DFT results

rev-vdW-DF2 gives Si3H8/Ti5Si3(0001) with mixed Si/Ti termination (remark: the program warned about an electronic state) a shortest Si-Ti distance (adsorbate Si, surface Ti) of 2.56 Å, a shortest H-Ti distance (adsorbate H, surface Ti) of 1.85 Å, a longest Si-H bond length in the adsorbate of 1.68 Å and a maximum Si–Si bond distance in the adsorbate of 2.38 Å.